First-principles data

| Crystal | Theory | Remark | Result |
|---|---|---|---|
| CNC(CH3)NC on Ru(10-15) | rev-vdW-DF2 | this method missed its lab check | formation energy w.r.t. CH4(g) + NH3(g) + H2(g) 4.03 eV |
| Ti(HI)(NH)I2 adsorbed on the N/Ti-terminated TiN(100) surface | r²SCAN+rVV10//rev-vdW-DF2 | the same calculation in rev-vdW-DF2 missed its lab check; some starts fell apart, so it may be short-lived | energy of formation from Ti(s), HI(g), NH3(g) and H2(g) -6.15 eV |